r2SCAN meta-GGA gives Y2Pt5Si2 (space group P4/mmm) a N(EF) including spin-orbit coupling of 0.42 per eV per atom and a cohesive energy with SOC of 5.93 eV atom⁻¹. r2SCAN meta-GGA predicts that HfTa2Si (space group Cmcm) has a N(EF) including spin-orbit coupling of 0.57 per eV per atom and a cohesive energy with SOC of 6.94 eV atom⁻¹. r2SCAN meta-GGA predicts that MgZrIr (space group Pnma) has a N(EF) including spin-orbit coupling of 0.57 per eV per atom and a cohesive energy with SOC of 5.24 eV atom⁻¹. r2SCAN meta-GGA gives TaVMn2Ir2Al2 (space group P-4m2) a N(EF) including spin-orbit coupling of 0.04 per eV per atom and a cohesive energy with SOC of 5.41 eV atom⁻¹. r2SCAN meta-GGA predicts that La2PdPt (space group R-3m) has a N(EF) including spin-orbit coupling of 0.54 per eV per atom. r2SCAN meta-GGA gives Rh3SbTe (space group Pmc2_1) a N(EF) including spin-orbit coupling of 0.51 per eV per atom. r2SCAN meta-GGA predicts that Sc2ZrAu6 (space group C2/m) has a N(EF) including spin-orbit coupling of 0.34 per eV per atom. r2SCAN meta-GGA predicts that Ta3C2 (space group R-3c) has a N(EF) including spin-orbit coupling of 0.44 per eV per atom and a cohesive energy with SOC of 8.21 eV atom⁻¹. r2SCAN meta-GGA gives PrIr4B4 (space group P42/n) a N(EF) including spin-orbit coupling of 0.27 per eV per atom. r2SCAN meta-GGA gives Mg3RhIr2Sn3 (space group P-62m) a N(EF) including spin-orbit coupling of 0.41 per eV per atom. r2SCAN meta-GGA predicts that BaIr4Ge6 (space group I-42m) has a N(EF) including spin-orbit coupling of 0.20 per eV per atom. r2SCAN meta-GGA gives MgTa3Ru4 (space group I4/mmm) a N(EF) including spin-orbit coupling of 0.44 per eV per atom and a cohesive energy with SOC of 6.58 eV atom⁻¹.